{"formula": "C4H10BrNO", "sg": "P21/c", "xc": "r2SCAN+rVV10", "average net Bader charge per C atom [e]": 0.39, "average net Bader charge per H atom [e]": 0.14, "average net Bader charge per O atom [e]": -1.12, "average net Bader charge per N atom [e]": -1.12, "average net Bader charge per Br atom [e]": -0.75}
{"formula": "RaOsO3", "sg": "P63/mmc", "xc": "r²SCAN", "net magnetization [Bohr magnetons per atom]": 0.00}
{"formula": "VCoIrGa", "sg": "F-43m", "xc": "r²SCAN", "d(log moment)/d(log volume)": 0.24, "bulk modulus [GPa]": 229}
{"formula": "SrIrO3", "sg": "R-3c", "xc": "r²SCAN", "Ir local moment [μB]": 0.47, "O local moment [μB]": 0.11}
{"formula": "Pt2Ge3", "sg": "P63/mmc", "xc": "r²SCAN", "remark": "elastically unstable", "ρ [g cm⁻³]": 11.4}
{"formula": "La4Ir3Ga16", "sg": "P4/mmm", "xc": "r²SCAN", "N(E_F) including spin-orbit coupling [per eV per atom]": 0.16}
{"formula": "ordered Hf0.5Zr1.5SnN", "sg": "P3m1", "xc": "r²SCAN", "resistivity–mean free path product along the worst axis [×10⁻¹⁶ Ω m²]": 29.4}
{"formula": "InV3O8", "sg": "P1", "xc": "r2SCAN+U", "modulus of elasticity in shear [GPa]": 45.3, "E [GPa]": 123, "Poisson ratio": 0.35, "ρ [g cm⁻³]": 4.41, "bulk modulus [GPa]": 136, "elastic anisotropy index Aᵁ": 0.29}
{"formula": "CsYTe4", "sg": "P4/nbm", "xc": "r2SCAN+rVV10", "electric field gradient V_zz at Cs [×10²¹ V/m²]": -5.87, "Cs quadrupolar asymmetry parameter η_Q": 0.00, "Cs quadrupolar coupling constant C_Q (absolute value) [MHz]": 0.487, "highest ν_NQR(Cs) [MHz]": 0.104, "electric field gradient V_zz at Y [×10²¹ V/m²]": 1.97, "Y quadrupolar asymmetry parameter η_Q": 0.00}
{"formula": "SrAuTeO6", "sg": "C2", "xc": "HSE", "computed minimum direct energy gap [eV]": 2.09, "computed E_g^SOC [eV]": 1.96}
{"formula": "LaMnO4", "sg": "P21/c", "xc": "r2SCAN+U", "VBM offset between the two spin channels [eV]": 1.20, "E_CBM(opposite spin) − E_CBM [eV]": 0.96}
{"formula": "NiHfCl6", "sg": "P-31c", "xc": "r2SCAN+U+rVV10", "electric field gradient V_zz at Ni [×10²¹ V/m²]": -0.23, "Ni quadrupolar asymmetry parameter η_Q": 0.00, "Ni quadrupolar coupling constant C_Q (absolute value) [MHz]": 0.917, "highest ν_NQR(Ni) [MHz]": 0.459, "electric field gradient V_zz at Hf [×10²¹ V/m²]": 2.21, "Hf quadrupolar asymmetry parameter η_Q": 0.00}